Calculations on L12 VPd3 with r2SCAN yield a density of states within about 0.4 eV of the Fermi energy of 0.937 states/eV per atom, a spin polarisation near the Fermi level of 52.95 % and a maximum atom-resolved spin moment of 1.786 Bohr magnetons. With r2SCAN+SOC, we obtain for triclinic La2Cu2P3 in P-1 a density of states within about 0.4 eV of the Fermi energy of 0.118 states/eV per atom. Calculations on the point defect Zr(La) in orthorhombic LaNi4Si in Cmmm (sublattice concentration 1/6) with r2SCAN yield a density of states within about 0.4 eV of the Fermi energy of 0.611 states/eV per atom. Calculations on Sn substituting for Al in Nb4Al3 in Cmmm (1 in 12) with SCAN+rVV10 yield a density of states within about 0.4 eV of the Fermi energy of 0.768 states/eV per atom. Calculations on Co substituting for Cu (site 1 of 2) in PtNiCu2 in I-4m2 (25% Co) with PBEsol (remark: doubtful: the average over energy may be far from the value at the Fermi level itself, and can even change the other way) yield a density of states within about 0.4 eV of the Fermi energy of 1.097 states/eV per atom. With r2SCAN+rVV10, we obtain for the point defect Ni(Rh) in cubic ScHfIrRh in F-43m (sublattice concentration 1/8) a density of states within about 0.4 eV of the Fermi energy of 0.589 states/eV per atom. Calculations on tetragonal Rh14CuAl in P4/mmm with PBEsol yield a density of states within about 0.4 eV of the Fermi energy of 1.276 states/eV per atom. With AM05, we obtain for the neutral point defect Ni(Nb) in rhombohedral Nb2Ni3Si in R-3m (calculated in a cell of 24 atoms) a density of states within about 0.4 eV of the Fermi energy of 1.018 states/eV per atom. Calculations on the point defect Nb(Si) in CsCl-type RuSi in Pm-3m (sublattice concentration 1/16) with HSE06 yield a density of states within about 0.4 eV of the Fermi energy of 0.115 states/eV per atom. Calculations on the point defect Pt(Au) in orthorhombic Ca4AuGa3 in Pmm2 (sublattice concentration 1/4) with optB88-vdW yield a density of states within about 0.4 eV of the Fermi energy of 0.672 states/eV per atom. With HSE06, we obtain for the neutral point defect Ni(Mg) in tetragonal MgNi4P2 in P4_2/mnm (calculated in a cell of 28 atoms) a density of states within about 0.4 eV of the Fermi energy of 0.379 states/eV per atom. Calculations on neutral vanadium on the Ti site (site 2 of 3) in orthorhombic Ti3VSi2Ge2 in Pmmm (calculated in a cell of 32 atoms) with PBEsol yield a density of states within about 0.4 eV of the Fermi energy of 0.681 states/eV per atom. Calculations on the neutral point defect Sn(Mg) (14-fold site) in tetragonal BaMg6Sn2 in P4/mmm (calculated in a cell of 36 atoms) with HSE06 yield a density of states within about 0.4 eV of the Fermi energy of 0.286 states/eV per atom. With r2SCAN, we obtain for tetragonal Mg3Sc4Rh in P4/mmm a density of states within about 0.4 eV of the Fermi energy of 0.772 states/eV per atom, a spin polarisation near the Fermi level of 11.31 % and a maximum atom-resolved spin moment of 0.315 Bohr magnetons. Calculations on anti-rutile Ti2N with LAK yield a density of states within about 0.4 eV of the Fermi energy of 0.451 states/eV per atom. Calculations on the point defect Zr(Nb) in tetragonal NbVMo6 in P4/mmm (sublattice concentration 1/4) with HSE12s yield a density of states within about 0.4 eV of the Fermi energy of 0.453 states/eV per atom.